First-principles data

- Ta2C, (10-10) thin film, roughly 8 angstroms thick: PBEsol DOS near E_F (about ±0.2 eV) 0.825 states/eV per atom
- NbVAsP (space group Imm2, #44): PBE ΔH_f -0.71 eV per atom
- w-BN, (11-20) facet, 8.9 Å slab: PBE calculated energy band gap 3.83 eV; vs measured: bulk BN (phase not stated): band gap = 6.4 eV (300 K, indirect)
- kawazulite (Bi2Te2Se), 2D sheet, layer number N = 1: PET-OMat-S+D3(BJ) (machine-learned potential) cleavage energy 0.40 J m⁻²
- Ga4AlP5 (space group Imm2), neutral P vacancy (next to 2 Al and 2 Ga), 30-atom cell, from the pure elements: PBE E_form 3.79 eV
- GeSb2Te4 (space group R-3m, #166): PET-MAD-S 1.6 (machine-learned potential) volume per atom 29.9 Å³/atom
- Ag2CuAl (space group P3m1, #156): EAM (force field) volume per atom 15.8 Å³/atom
- Cu2CoSnS4 (space group I-42m, #121): LDA calculated energy separation between the highest filled and lowest empty states 0.000 eV
- TiSnS3Se (space group Pm, #6), 2D sheet, layer number N = 1: PBE+D3(BJ) ΔH_f -0.74 eV per atom
- NbW2ZrSi4 (space group Pm, #6): r²SCAN+SOC DOS near E_F (about ±0.4 eV) 0.496 states/eV per atom
- NbOI2 (space group C2, #5), 2D sheet, layer number N = 1: r²SCAN+rVV10 valence band maximum below the vacuum level 5.54 eV
- rutile-type IrO2: PBEsol DOS near E_F (about ±0.2 eV) 0.480 states/eV per atom
- ScNbO4 (space group Pc, #7): PBEsol ρ 5.189 g/cm^3, average nearest-neighbor distance ⟨d_NN⟩ 1.977 Å, length of lattice vector a 4.997 Å, b 5.072 Å, c lattice constant 5.164 Å, conventional unit-cell parameter β 99.22 deg
- PtTeSe (space group P3m1, #156): PBE+D3(BJ) volume per atom 21.8 Å³/atom
- CoPdSi2 (space group P2_1, #4), (100) facet, 13.9 Å slab: PBEsol work function 4.74 eV
- In5AlSb6 (space group P1, #1): PBE length of lattice vector a 4.636 Å, b 8.063 Å, c lattice constant 12.28 Å
- ZrHf3O8 (space group C222, #21): MACE-MPA-0 (machine-learned potential) bulk elastic modulus 162 GPa
- Al2Cd, (100) thin film, slab thickness ca. 9 Å, Miller indices {110} in the underlying cubic lattice, In substitution at the outermost Cd positions: PBE calculated energy band gap 0.00 eV
- MnHg2S3 (space group I-4m2, #119), As-for-S substitution (AsS) (next to 2 Hg and 2 Mn), 1 in every 12 substituted: PBEsol substitution energy 1.43 eV
- WMoO6 (space group Pmc2_1, #26), 2D sheet, layer number N = 1: HSE06@PBE calculated energy band gap 2.75 eV
- Hf2TiC3 (space group P-3m1, #164), neutral interstitial O atom (O_i), 24-atom simulation cell: WC DOS near E_F (about ±0.4 eV) 0.163 states/eV per atom
- Mn3Sn (space group P6_3/mmc, #194), (0001) facet, 8.5 Å slab: r²SCAN (remark: doubtful) work function 4.25 eV
- GeSiO4 (space group P2_1, #4), (001) facet, 21.4 Å slab: PBE valence band maximum below the vacuum level 8.07 eV
- In2AlAsSb2 (space group Imm2, #44): PET-OMAD-S (machine-learned potential) ΔH_f -0.13 eV per atom